Compound & System & Method & Remark & Mean energy of the Os d level in the conduction band (above the valence band edge) [eV] & Bottom of the Os d level in the conduction band (above the valence band edge) [eV] & Top of the Os d level in the conduction band (above the valence band edge) [eV] & Filling of the Os d level in the conduction band [%] & Share on Os of the Os d level in the conduction band [%] \\
\hline
2H-phase WS$_{2}$ (P63/mmc) with 4.17% Os-for-W substitution (dopant concentration 7.7×10²⁰ cm⁻³) & bulk layered host, neutral dopants in periodic supercell geometry, lattice held at undoped r2SCAN+rVV10 values, site sym. mm2, w/o SOC & TASK on r2SCAN+rVV10 geometries & not checked against measurements & 1.62 & 1.32 & 1.78 & 0.0 & 35 \\